Computed values

1. gas-phase ion-pair process e⁻ + SeBr(NH₂) → SeBr⁺ + NH₂⁻ + e⁻: B2GP-PLYP-D3(BJ)//ωB97X-D3(BJ) (remark: not checked against measurements) thermochemical threshold energy at 0 K 10.88 eV
2. gas-phase dissociative ionization e⁻ + SiH2Me2 → SiHMe2 + H⁺ + 2 e⁻: PBE0-D3(BJ)//ωB97X-D3(BJ) (remark: not checked against measurements) thermochemical threshold energy at 0 K 17.40 eV
3. gas-phase dissociative electron attachment e⁻ + MoCp2H → MoCp2⁻ + H: PBE0-D3(BJ)//ωB97X-D3(BJ) (remark: not checked against measurements) thermochemical threshold energy at 0 K 2.09 eV
4. gas-phase dissociative ionization e⁻ + Ta(CH2Ph)Cl4 → Ta(CH2Ph)Cl3 + Cl⁺ + 2 e⁻: PBE0-D3(BJ)//ωB97X-D3(BJ) (remark: not checked against measurements) thermochemical threshold energy at 0 K 16.73 eV
5. the gas-phase dissociative ionization e⁻ + WS2 → WS⁺ + S + 2 e⁻: B2GP-PLYP-D3(BJ)//ωB97X-D3(BJ) (remark: not checked against measurements; a ground state's spin is unsure; spin-contaminated) thermochemical threshold energy at 0 K 12.88 eV
6. gas-phase ion-pair formation e⁻ + RhCp(C2H4)2 → Rh(C2H4)2⁺ + Cp⁻ + e⁻: B2GP-PLYP-D3(BJ)//ωB97X-D3(BJ) (remark: not checked against measurements; a ground state's spin is unsure) thermochemical threshold energy at 0 K 8.84 eV
7. the gas-phase ion-pair formation e⁻ + SiCl2I → SiCl2⁺ + I⁻ + e⁻: ωB97M-V//ωB97X-D3(BJ) (remark: not checked against measurements) thermochemical threshold energy at 0 K 7.88 eV
8. gas-phase dissociative electron attachment e⁻ + SeMe(CF3) → Se(CF3) + CH3⁻: ωB97M-V//ωB97X-D3(BJ) (remark: not checked against measurements) thermochemical threshold energy at 0 K 2.75 eV
9. dissociative electron capture by gaseous Re(O)H to give ReH⁻ and atomic oxygen: r2SCAN-D4//ωB97X-D3(BJ) (remark: not checked against measurements; includes a large, rough spin-orbit shift; a ground state's spin is unsure) thermochemical threshold energy at 0 K 6.00 eV
10. gas-phase DEA reaction GaHBr₂ + e⁻ → GaHBr + Br⁻: ωB97M-V//ωB97X-D3(BJ) (remark: not checked against measurements) thermochemical threshold energy at 0 K 0.41 eV
11. gas-phase ion-pair formation e⁻ + WPhCl5 → WPhCl4⁺ + Cl⁻ + e⁻: ωB97M-V//ωB97X-D3(BJ) (remark: not checked against measurements) thermochemical threshold energy at 0 K 6.10 eV
12. electron-impact ion-pair formation from gas-phase BCl(PH₃) giving B(PH₃)⁺ and Cl⁻: ωB97M-V//ωB97X-D3(BJ) (remark: not checked against measurements; a ground state's spin is unsure; the neutral has a lower form) thermochemical threshold energy at 0 K 8.08 eV
13. CH₂Cl⁺ + H + 2e⁻ channel in electron ionization of gaseous CH₃Cl: CCSD(T)//ωB97X-D3(BJ) thermochemical threshold energy at 0 K 12.91 eV
14. gas-phase dissociative ionization e⁻ + FeMe2 → FeMe + CH3⁺ + 2 e⁻: r2SCAN-D4//ωB97X-D3(BJ) (remark: not checked against measurements) thermochemical threshold energy at 0 K 12.42 eV
15. gas-phase dissociative ionization e⁻ + Cu(NMe2) → Cu⁺ + NMe2 + 2 e⁻: ωB97M-V//ωB97X-D3(BJ) (remark: not checked against measurements) thermochemical threshold energy at 0 K 9.56 eV
16. gas-phase dissociative ionization e⁻ + Ir(acac)(cod) → Ir(cod)⁺ + acac + 2 e⁻, acac: acetylacetonato, cod: 1,5-cyclooctadiene: B2GP-PLYP-D3(BJ)//ωB97X-D3(BJ) (remark: not checked against measurements) thermochemical threshold energy at 0 K 11.12 eV